Computed values

## HfSn2PtS8 (space group P3m1)
GW (G0W0@HSE06) results
strong optical absorption onset E_onset at 10 μm⁻¹: 2.572 eV
reflectivity at 589 nm: 27.85 %
refractive index at 589 nm: 3.235
589 nm extinction coefficient: 0.000
refractive index at 193 nm: 2.833
193 nm extinction coefficient: 1.746

## TiSHI (space group R3m)
DSH results
strong optical absorption onset E_onset at 10 μm⁻¹: 2.274 eV
reflectivity at 589 nm: 34.75 %
refractive index at 589 nm: 3.872
589 nm extinction coefficient: 0.034
refractive index at 193 nm: 1.255
193 nm extinction coefficient: 1.772

## Zr2BiScBa2O9 (space group Cmmm)
DFT (PBEsol) results
strong optical absorption onset E_onset at 10 μm⁻¹: 2.728 eV
reflectivity at 589 nm: 22.50 %
refractive index at 589 nm: 2.805
589 nm extinction coefficient: 0.001
refractive index at 193 nm: 2.143
193 nm extinction coefficient: 1.485

## CdAs2 (space group I4122), +1% biaxial strain in the (110) plane
DFT (r2SCAN) results
strong optical absorption onset E_onset at 10 μm⁻¹: 1.806 eV
reflectivity at 589 nm: 43.45 %
refractive index at 589 nm: 4.672
589 nm extinction coefficient: 0.938
refractive index at 193 nm: 1.228
193 nm extinction coefficient: 2.216